When Mn3O5 (space group P-1) is calculated with r2SCAN+U (remark: the magnetic order is undecided), the site magnetic moment (max.) is 3.47 μ_B, the saturation magnetization is 1.55 T and the spin polarization ratio at the Fermi energy (absolute value) is 100 %.
We ran r2SCAN meta-GGA on CoNi2Ge2 (space group Pnma) and found that its site magnetic moment (max.) is 0.91 μ_B, its saturation magnetization is 0.00 T, its spin polarization ratio at the Fermi energy (absolute value) is 0.00 % and its energy change from FM to the most stable non-FM ordering is -15 meV per magnetic atom.